Computed values

bcc-Mo Σ5 (001) twist grain boundary containing Ta, substituting for Mo, 1.01 solute atoms per nm² | DFT (r2SCAN) | shortest Ta–Mo interatomic distance 2.72 Å | Bader-analysis charge state of the tantalum solute (negative = electrons gained) 0.73 e | normal expansion relative to the clean grain boundary 0.02 Å